DFT results

tetragonal LiLaV<sub>2</sub>O<sub>7</sub> (I-4m2), uniaxial [110] strain of +1% / r2SCAN / average lateral strain: -0.459 %
rhombohedral Ga<sub>2</sub>NP (R3m), uniaxial [0001] strain of -0.8% / PBEsol / average lateral strain: 0.186 %
CuGaSe2 (P4/mmm), -1.5% uniaxial strain along [001] / PBEsol (remark: doubtful) / average lateral strain: 0.338 %
rhombohedral InBNSb (R3m), uniaxial [11-20] strain of +1.5% / PBEsol / average lateral strain: -0.355 %
WMoS2Se2 (P3m1), -1% uniaxial strain along [11-20] / PBE+D3(BJ) / average lateral strain: 0.168 %
rhombohedral In<sub>2</sub>Al<sub>3</sub>As<sub>4</sub>Sb (R3m), uniaxial [11-20] strain of +1.6% / PBEsol / average lateral strain: -0.431 %
orthorhombic AgCu<sub>3</sub>O<sub>2</sub> (Cmce), uniaxial [100] strain of -1% / PBEsol / average lateral strain: 0.412 %
TiMoSe4 (P-6m2), -1% uniaxial strain along [0001] / PBE+D3(BJ) / average lateral strain: 0.080 %
rhombohedral InGa<sub>3</sub>P<sub>4</sub> (R3m), uniaxial [1-100] strain of -1.2% / PBE / average lateral strain: 0.270 %
delta-AuSn (P6<sub>3</sub>/mmc), uniaxial [1-100] strain of -1% / PBE / average lateral strain: 0.447 %
ScFeGe (P-62m), -1.6% uniaxial strain along [0001] / PBE / average lateral strain: 0.496 %
CdSnSb2 (P3m1), +3% uniaxial strain along [0001] / PBEsol / average lateral strain: -0.761 %
hexagonal Na<sub>3</sub>LiS<sub>4</sub> (P-6m2), uniaxial [0001] strain of -3% / PBEsol / average lateral strain: 0.500 %
rhombohedral Co<sub>3</sub>PdGeSi<sub>3</sub> (R3), uniaxial [0001] strain of -3.6% / PBE / average lateral strain: 1.156 %
hexagonal WAl<sub>5</sub> (P6<sub>3</sub>22), uniaxial [0001] strain of -0.8% / r2SCAN / average lateral strain: 0.152 %
HfTaN2 (P-6m2), +0.5% uniaxial strain along [0001] / PBEsol / average lateral strain: -0.110 %
tetragonal Li<sub>4</sub>AsH (I4<sub>1</sub>/a), uniaxial [001] strain of -0.75% / PBEsol / average lateral strain: 0.223 %
tetragonal IrMn (P4/mmm), uniaxial [110] strain of -1.5% / LDA / average lateral strain: 0.488 %
hexagonal HfZrNi<sub>6</sub> (P-6m2), uniaxial [11-20] strain of +1% / PBE (remark: doubtful) / average lateral strain: -0.294 %
trigonal In<sub>3</sub>GaTe<sub>2</sub>Se<sub>2</sub> (P3m1), uniaxial [11-20] strain of -0.8% / PBE+D3(BJ) / average lateral strain: 0.192 %
In4Ga2Sb3As3 (P-4m2), +2% uniaxial strain along [110] / PBE / average lateral strain: -0.663 %
rhombohedral Co<sub>3</sub>PtNi<sub>3</sub> (R3m), uniaxial [0001] strain of +2% / PBEsol / average lateral strain: -0.400 %
Si2GeSn (P3m1), -1.5% uniaxial strain along [1-100] / PBEsol / average lateral strain: 0.419 %
SrPbTiSnO6 (R3m), -1.5% uniaxial strain along [0001] / PBE / average lateral strain: 0.370 %